monoclinic Mn₃O(SeO₃)₃ (space group C2/m, no. 12)
functional: HSE06
calculated band gap: 1.13 eV

Ni21Ga2B6 (space group Fm-3m)
functional: r2SCAN
calculated band gap: 0.00 eV

cubic cadmium fluoride
functional: HSE06
calculated band gap: 5.21 eV
experiment: band gap = 8.0 eV (cubic fluorite)

OsSi2 (space group Cmce)
functional: HSE06
calculated band gap: 1.43 eV
experiment: band gap = 1.4 eV (orthorhombic)

triclinic Mg₂MnSbO₆ (space group P1, no. 1)
functional: HSE06
calculated band gap: 2.93 eV

orthorhombic Ca₃ZnP (space group Pnma, no. 62)
functional: HSE06
calculated band gap: 0.22 eV

hexagonal La₈Te (space group P6̄2m, no. 189)
functional: r2SCAN
calculated band gap: 0.00 eV

orthorhombic Y₂Cu₅Al₅ (space group Pmmm, no. 47)
functional: r2SCAN
calculated band gap: 0.00 eV

hexagonal calcium fluoride (space group P6̄2m, no. 189)
functional: r2SCAN
calculated band gap: 7.86 eV
experiment: CaF2 (Fm-3m): band gap = 12.2 eV

cubic Sr₃Rh₄Sn₄ (space group I4̄3m, no. 217)
functional: r2SCAN
calculated band gap: 0.00 eV

monoclinic TlNi₃O₆ (space group C2/m, no. 12)
functional: r2SCAN+U
calculated band gap: 0.39 eV

rhombohedral K₃Ho₃ZrSe₈ (space group R3̄m, no. 166)
functional: HSE06
remark: 4f levels left out
calculated band gap: 2.16 eV